zirconium atom replacing aluminum at the Σ3 [1-10](111) symmetric tilt grain boundary in RhAl of CsCl type, segregation site: most open Al, boundary area per solute atom = 0.61 nm² by DFT-r2SCAN (remark: not checked against measurements) → segregation energy from a substitutional site in bulk RhAl (negative if bound) 0.13 eV
Cu on the Rh site at the coincidence interface between RhAl(110) and O-terminated α-quartz SiO2(0001), solute coverage 1 atom per 1.25 nm², 10:6 coincidence cell, 0° rotation, SiO2 strained 0.9% and -1.1% by RPBE (remark: not checked against measurements; an idealized interface, with no sites tried inside the SiO2; the partner has distorted) → segregation energy from a substitutional site in bulk RhAl (negative if bound) (most stable site) -2.65 eV